Calculated properties

Compound	Space group	Case	Theory	Remark	Surface energy [J m-2]
Pt₆Mg₅Ca(010) surface	Cmmm, #65	12.7 Å thin film	r2SCAN	-	1.55
rocksaline MoMgN₂(11-20) surface	-	7.2 Å thin film	LDA	doubtful: it includes the strain energy of another functional's geometry	3.61
HgLiRbF₆(11-20) surface	P312, #149	8.1 Å thin film	r2SCAN	doubtful: it includes the strain energy of another functional's geometry	0.23
GaCu₂Ni₃(100) surface	Cmmm, #65	11.0 Å thin film	PBEsol	-	2.13
SnAuCa₄N₂(010) surface	Amm2, #38	8.7 Å thin film	r2SCAN+SOC	doubtful: it includes the strain energy of another functional's geometry	1.13
Nb₃Ta₅(110) surface	P4/mmm, #123	11.6 Å thin film	BEEF-vdW	doubtful: it includes the strain energy of another functional's geometry	2.41
GdPd2In	Fm-3m	(110) surface, 7.1 Å film	PBEsol	-	1.07
Co2PtTe6	P-31m	(11-20) surface, 13.4 Å film	BEEF-vdW	doubtful: it includes the strain energy of another functional's geometry	0.66